First-principles data

We ran HSE06+D3 on Pd3TeO6 in P-3m1, #164 and found that its formation energy is -0.54 eV per atom.
We ran r2SCANh on NaLi2BeAlS4 in P2_1, #4 (spin polarisation off) and found that its formation energy is -1.40 eV per atom.
When K2CuIO6 in Fm-3m is calculated with r2SCAN+rVV10, the formation energy is -0.90 eV per atom.
When Ag2MnCl6 in P-31m, #162 is calculated with r2SCAN+U, the formation energy is -0.85 eV per atom.
Experiment gives MnMoO4 (C2/m) a formation enthalpy of -284.8 kcal/mol, or -2.058 eV/atom (298 K, solution calorimetry). We ran PBE+U on MnMoO4 in I4_1/a, #88 and found that its formation energy is -2.03 eV per atom.
When Sr2MnVO6 in Fm-3m, #225 is calculated with r2SCAN+U, the formation energy is -2.74 eV per atom.
When La3Y4Th4 in I4/mmm, #139 is calculated with PBEsol, the formation energy is 0.03 eV per atom.
We ran r2SCAN on Th2PtSi3 in C222_1, #20 and found that its formation energy is -1.05 eV per atom.
We ran r2SCAN on CaBi3O4Te2 in Cmcm and found that its formation energy is -1.35 eV per atom.
When NaPdH3 in Pm-3m, #221 is calculated with r2SCAN, the formation energy is -0.30 eV per atom.
We ran PBE on SmSI in P2_1/c, #14 and found that its formation energy is -1.78 eV per atom.
When 3C-BaRuO3 is calculated with r2SCAN+rVV10, the formation energy is -2.09 eV per atom.
We ran PBE on YMnSi in P4/nmm, #129 and found that its formation energy is -0.58 eV per atom.
When Sr2NiCoO6 in I4/mmm, #139 is calculated with r2SCAN+U, the formation energy is -1.80 eV per atom.
When TaNSe in Pmmn, #59 is calculated with r2SCAN+rVV10, the formation energy is -1.09 eV per atom.
When BaMgH4 in Cmcm is calculated with HSE06, the formation energy is -0.46 eV per atom.
Experiment gives Rb2O2 (Immm) a formation enthalpy of -118.1 kcal/mol. When Rb2O2 in Immm, #71 is calculated with r2SCAN, the formation energy is -1.12 eV per atom.
When MnHPO3 in R-3, #148 is calculated with r2SCAN+U, the formation energy is -1.93 eV per atom.
We ran r2SCAN on Sc3RhC4 in Immm, #71 and found that its formation energy is -0.61 eV per atom.
When BaV2H5O in I4_1md, #109 is calculated with r2SCAN, the formation energy is -0.81 eV per atom.
When VCl4 in P-43m, #215 is calculated with r2SCAN+rVV10, the formation energy is -1.45 eV per atom.
When NaMg2GaS4 in I-42m is calculated with r2SCAN, the formation energy is -1.37 eV per atom.
We ran r2SCAN+U on NiF3 in Imma, #74 and found that its formation energy is -1.81 eV per atom.
When MnO(SO4) in C2/c, #15 is calculated with PBE, the formation energy is -1.32 eV per atom.